CdCl2-type CdBr2 (space group R-3m), sheet, 2 layers
functional: PBE+D3
cleavage energy Ecl: 0.2 J/m2

BiSbSe3 (space group R3m), sheet, 2 layers
functional: PBE+D3(BJ)
cleavage energy Ecl: 0.4 J/m2

Ti2ZrHfSe8 (space group #10), sheet, 1-layer
functional: PBE+D3(BJ)
cleavage energy Ecl: 0.5 J/m2

stannous oxide (space group #31), sheet, 1-layer
functional: rVV10
cleavage energy Ecl: 0.4 J/m2

alpha-magnesium dichloride (space group #166), sheet, 1-layer
functional: PBE+D3
cleavage energy Ecl: 0.2 J/m2

WSSe (space group #160), sheet, 1-layer
functional: PBE+D3(BJ)
cleavage energy Ecl: 0.6 J/m2

NbHfSe4 (space group #10), sheet, 1-layer
functional: PBE+D3(BJ)
cleavage energy Ecl: 0.5 J/m2

WHfSe4 (space group Cm), sheet, 2 layers
functional: optB88-vdW
cleavage energy Ecl: 0.4 J/m2